DFT results

| compound | space group | case | method | remark | result |
|---|---|---|---|---|---|
| TiSi | - | (010)-oriented film, thickness ≈ 8 Å | r²SCAN+rVV10 | - | electronic density of states near the Fermi level (within about 0.2 eV) 0.731 states/eV per atom |
| MnCo8 | I4/mmm | (001) face, 3.5 Å thick film | HSE06 | doubtful: the cells may be in different spin or electronic states, so their differences needn't come from the stated change | electronic density of states near the Fermi level (within about 0.2 eV) 0.137 states/eV per atom; near-E_F spin polarization 99.11 %; largest single-site spin moment (m_max) 4.220 μ_B |
| Sr2Pd3Ge | R-3m | neutral Ge vacancy, 24-atom cell, from the pure elements | SevenNet-0 (machine-learned potential) | - | E_f 1.99 eV |
| Mn2Ni3Si | P6_3/mmc | - | PBEsol+DMFT | - | largest persistent d-electron local moment in the paramagnet 3.506 μ_B; maximum equal-time d-shell moment 3.671 μ_B |